formula & system & theory & remark & Cartesian force constant between the bond's two atoms (along the bond) [eV/Å²] & share of the named motion in the band [%] \\
\hline
AlN(10$\bar{1}$0) with 1 ML NH$_2$ atop surface Al and 1 ML H atop surface N (one per site) & band of the Al-N stretch of NH bonded to Al and Hf (mixed with the motion of the slab's own bonds; one mode per cell) at the reacting site after the step N-H* + Hf(NEtMe)4 → N-Hf(NEtMe)3* + HNEtMe, simulation cell of 0.9 nm² & r²SCAN+rVV10 & noisy force constants; the product may have lower forms & 15.3 & 39 \\